Calculated properties

- YHf2N3 (space group P-3m1), (10-11) surface plane: PBEsol specific surface energy 2.07 J m-2
- Nb2O2F3 (space group C2/c), (100) surface: r2SCAN specific surface energy 0.73 J m-2
- Pt3Si2 (space group Cmcm), (130) surface plane: r2SCAN specific surface energy 1.14 J m-2
- Ca3Ag2Al7 (space group R-3m), (10-14) surface plane: r2SCAN specific surface energy 1.05 J m-2
- cubic scandium dodecaboride, (110) surface plane: PBEsol specific surface energy 2.74 J m-2
- V5Ge3B (space group P63/mcm), (11-22) surface plane: r2SCAN specific surface energy 2.10 J m-2
- Ti2Mn3Ge (space group P63/mmc), (10-10) surface plane: r2SCAN specific surface energy 1.85 J m-2
- In4BiTe2 (space group I41/amd), (211) surface: r²SCAN+rVV10 specific surface energy 0.36 J m-2
- P2-sodium cobalt oxide, (10-12) surface plane, without spin polarization: r2SCAN specific surface energy 1.53 J m-2
- Cu2HgGeTe3S (space group Cm), (010) surface plane: r²SCAN+rVV10 specific surface energy 0.51 J m-2
- NbW8 (space group R-3), (5-1-43) surface: r2SCAN specific surface energy 3.63 J m-2
- Fe2GaAl (space group Pmmm), (101) surface: r2SCAN specific surface energy 1.49 J m-2
- Y3Rh2In3 (space group P-62m), (30-31) surface plane: r2SCAN specific surface energy 1.19 J m-2
- chalcopyrite BeGeAs2, (112) surface plane: r2SCAN (remark: may be polar) specific surface energy 1.06 J m-2
- Ti3NbAl2C2 (space group P3m1), (01-11) surface plane: PBEsol specific surface energy 2.43 J m-2
- SrZrO3 (space group Cmcm), (101) surface: r2SCAN specific surface energy 1.32 J m-2
- D019 WIr3, (10-10) surface plane: r²SCAN+rVV10 specific surface energy 3.53 J m-2
- Er5Pt3 (space group P63/mcm), (10-12) surface: r2SCAN specific surface energy 1.01 J m-2
- ZrTi2 (space group P6/mmm), (0001) surface: r²SCAN+rVV10 specific surface energy 2.30 J m-2
- Tb3Pt2In3 (space group P-62m), (11-20) surface plane: r2SCAN specific surface energy 1.22 J m-2
- Pd2As (space group P-62m), (20-21) surface plane: r2SCAN specific surface energy 0.78 J m-2
- SrLaNiRuO6 (space group Pc), (111) surface plane: r2SCAN specific surface energy 1.39 J m-2
- LiTeBr4 (space group Cccm), (001) surface plane: r²SCAN+rVV10 specific surface energy 0.15 J m-2
- Ca3Pd4As4 (space group Immm), (411) surface: r2SCAN specific surface energy 0.87 J m-2